Calculated properties

* IrCo (R-3m), -0.5% biaxial strain in the (0001) plane: MACE-MPA-0 (machine-learned potential) strain-induced change in total energy 1.470 meV/atom, mean in-plane stress (negative in compression) -3.681 GPa
* GeSn (R3m, No. 160), biaxially strained by +1.5% in the (0001) plane, cell otherwise fixed: GFN1-xTB (tight binding) strain-induced change in total energy 5.047 meV/atom, mean in-plane stress (negative in compression) 1.774 GPa
* MnFeAs (P4/nmm), +1.5% biaxial strain in the (001) plane: PET-OMat-S (machine-learned potential) strain-induced change in total energy 3.058 meV/atom, mean in-plane stress (negative in compression) 2.431 GPa
* Ge3Si (P3m1), +2.4% uniaxial strain along [1-100]: GFN1-xTB (tight binding) strain-induced change in total energy 4.309 meV/atom, uniaxial normal stress (compression negative) 2.326 GPa
* Ge₃Si₅ (Amm2, No. 38), (100) in-plane biaxial strain of +2%: WC strain-induced change in total energy 9.636 meV/atom, mean in-plane stress (negative in compression) 3.598 GPa
* hexagonal tungsten carbide, (0001) in-plane biaxial strain of -1%: PET-OMat-S (machine-learned potential) strain-induced change in total energy 5.583 meV/atom, mean in-plane stress (negative in compression) -8.622 GPa
* 2H-silver cobalt oxide (P6₃/mmc, No. 194), (0001) in-plane biaxial strain of +0.75%: PBE+U strain-induced change in total energy 0.946 meV/atom, mean in-plane stress (negative in compression) 2.308 GPa
* Al₃GaIn₂P₆ (P-4m2, No. 115), biaxially strained by -3% in the (110) plane, cell otherwise fixed: PET-OMat-S (machine-learned potential) strain-induced change in total energy 22.17 meV/atom, mean in-plane stress (negative in compression) -5.581 GPa